Calculated properties

formula  system  functional  remark  nuclear quadrupole coupling constant C_Q of ⁶⁷Zn [MHz]  EFG asymmetry parameter η
a-InGaZnO4 model prepared by cooling at 270 K/ps  Zn atom (with a share of the trapped electrons; neighbours O at 1.89 and 1.94 Å; nearest metal Ga at 2.54 Å; 1.62 Å from the defect) at an O vacancy (charge 0; the missing O was bonded to 2 Ga and 1 Zn; nearest metals Zn at 1.6 Å, Ga at 1.8 Å, Ga at 1.8 Å, Zn at 3.2 Å and In at 3.4 Å)  HSE06 on r2SCAN geometries  such values missed their lab check; a learned potential made the glass  42.5  0.30